Calculations on tetrakis(ethylmethylamido)hafnium adsorbed on a full inhibitor layer of acetylacetone (enol) (bound by Hacac → C5H7O2* + ½ H2; 2.5 per nm²), less one molecule per cell, on clean (0001) facet of Ru (1.57 nm² cell, gas at 10 Pa) with transition-state theory on optB88-vdW//r²SCAN+rVV10 (remark: not checked against measurements; with estimated vibrations) yield a log10 of the equilibrium site occupancy (fraction of sites) by the intact molecule at 250 °C, neglecting reactions of -3.4.
Calculations on a surface Zr atom (bonded to 6 O, and to S of the adsorbate; 1.6 Å below the adsorbate-free surface's top heavy atom) beside intact adsorbed EtSH on hydroxylated monoclinic ZrO2(-111), with 4.5 bridging OH per nm² (coverage 0.75 per nm²) with r²SCAN ΔSCF on r²SCAN+rVV10 geometries (remark: its lab check passed, but had no case like this; at best metastable, as a reacted form is lower; less sure for a transition metal in a compound) yield a Zr 3d5/2 binding energy shift relative to the substrate peak of -0.26 eV, a Zr 3d5/2 XPS shift due to initial-state effects, measured from the substrate's own peak of -0.32 eV and a ΔBE_final(Zr 3d5/2) vs. substrate peak of 0.06 eV.
With rev-vdW-DF2 with spin-orbit coupling, we obtain for a 7-layer stack of BN in Ab Bc Ca Ab Bc Ca Ab stacking (sites lettered from the bottom, anions in capitals) (remark: not checked against measurements) a layer-projected weight of the valence band maximum (VBM) on layer 6 from the bottom of 0.00 %, a layer-projected weight of the valence band maximum (VBM) on layer 7 from the bottom of 0.00 %, a CB edge position (M point) vs. top vacuum level of -1.607 eV, a layer 1 character of the conduction-band minimum (bottom layer = 1) of 0.00 %, a layer 2 character of the conduction-band minimum (bottom layer = 1) of 0.00 % and a layer 3 character of the conduction-band minimum (bottom layer = 1) of 2 %.
With r²SCAN+rVV10, we obtain for iPrOH adsorbed on Si(100)-(2×1), with one H on each dimer atom (coverage 0.85 per nm², intact) an energy cost of deforming the surface to its adsorbed geometry of 0.01 eV, an adsorbate deformation energy of 0.01 eV, an interaction energy of the deformed adsorbate and surface of -0.37 eV and a nonlocal dispersion contribution to the adsorption energy of -0.23 eV.
Calculations on oxygen vacancy occupied by one hydrogen atom in amorphous InGaZnO$_4$ (quench rate 270 K/ps) (charge 0, with H bonded to Zn at 1.72 Å, Zn at 1.73 Å, and 2.54 Å from the nearest O) with r2SCAN meta-GGA (remark: a learned potential made the glass) yield a net Bader charge of H of -0.47 e.
Calculations on a neutral Cd atom interacting with a neutral Tl atom in vacuum (lowest electronic state found) with scalar-relativistic r²SCAN yield an energy spacing of the two most stable electronic configurations identified at an interatomic distance of 0.6 Å of 0.06 eV, an energy spacing of the two most stable electronic configurations identified at an interatomic distance of 0.9 Å of 0.81 eV, an energy spacing of the two most stable electronic configurations identified at an interatomic distance of 1 Å of 0.09 eV, an energy spacing of the two most stable electronic configurations identified at an interatomic distance of 1.2 Å of 0.04 eV, an energy spacing of the two most stable electronic configurations identified at an interatomic distance of 1.4 Å of 0.80 eV and an energy spacing of the two most stable electronic configurations identified at an interatomic distance of 1.5 Å of 0.24 eV.
Calculations on a γ-TiAl(110) slab with one Si-for-Al substitution in the top atomic layer of its Al-terminated surface (indices of the four-atom cell) with RPBE on rescaled rev-vdW-DF2 geometries (remark: the same calculation in rev-vdW-DF2 missed its lab check on pure metals) yield a substitutional formation energy E$_{form}$ (Si supplied by solid silicon, Al removed to solid aluminum) of -0.41 eV and an energy of segregation from the corresponding site 5.5 Å deep to this site (negative if favorable) of -0.12 eV.
Calculations on solid Cu2(C6H10)2(C2O4) (C6H10 has SMILES CCC#CCC, C2O4 has SMILES O=C([O-])C(=O)[O-]) (molecular crystal, space group P21/c, 2 formula units per primitive cell) with rev-vdW-DF2 (remark: this method missed its lab check on differences between like compounds; melting and decomposition are ignored; this method overstates metal-organics' vapor pressures, on average over tenfold; this functional's sublimation energies depend on the pseudopotentials) yield a log10 of the 25 °C saturation vapor pressure in Pa of -9.1, a log10 of the 150 °C saturation vapor pressure in Pa of -0.3, a log10 of the 200 °C saturation vapor pressure in Pa of 1.9, a log10 of the 250 °C saturation vapor pressure in Pa of 3.7 and a T$_{sub}$(P$_{vap}$ = 1 Torr) of 479 K.